Computed values

- reaction NiH(tmeda)Cl* → Ni(tmeda)Cl* + H* on Ni(111), tmeda: tetramethylethylenediamine: rev-vdW-DF2 Ni-H bond length in the transition state (breaking bond) 2.03 Å, imaginary frequency of the transition state (magnitude, rigid slab) 493 cm^-1, net Bader charge on the adsorbate in the activated complex -0.04 e, ZPE difference between transition state and initial state -0.01 eV